Simulation summary

At the DFT-PBEsol level, a 2-atom Co cluster on α-cristobalite SiO2(101) with 4.9 F per nm² (lowest form found, unreacted with the surface) (remark: the same calculation in r2SCAN+rVV10 missed its lab check; the flat form isn't level) shows an E$_{b}$/n relative to isolated adatoms (positive = attractive) of 1.82 eV, an E_(N−1) + E$_{1}$ − E$_{N}$ (adsorbed clusters and isolated adatom) of 3.63 eV, a per-atom energy with the bulk metal as zero of 3.84 eV and a cohesive energy per atom of the adsorbed cluster, including its bonding to the surface, vs. free atoms (positive = bound) of 1.98 eV.
At the DFT-PBEsol level, a cluster of 2 Ru atoms on TiN(111) where the next N layer is replaced in full by O (lowest-energy structure found, unreacted with the surface) (remark: the same calculation in r2SCAN+rVV10 missed its lab check; rests on an intact structure that is metastable against reacting with the surface; its magnetic state differs between methods; an idealized termination) shows an E$_{b}$/n relative to isolated adatoms (positive = attractive) of -0.13 eV, an E_(N−1) + E$_{1}$ − E$_{N}$ (adsorbed clusters and isolated adatom) of -0.27 eV, a per-atom energy with the bulk metal as zero of 4.19 eV and a cohesive energy per atom of the adsorbed cluster, including its bonding to the surface, vs. free atoms (positive = bound) of 3.58 eV.
At the r²SCAN+rVV10 level, a 4-atom Cu cluster on Si(111), with one H on each top Si atom (lowest form found, unreacted with the surface) (remark: this method missed its lab check; an atom lies within the surface; includes the cost of raising sunken adatoms to the surface; rests on an intact structure that is metastable against reacting with the surface) shows an E$_{b}$/n relative to isolated adatoms (positive = attractive) of 0.36 eV and an E_(N−1) + E$_{1}$ − E$_{N}$ (adsorbed clusters and isolated adatom) of 1.04 eV.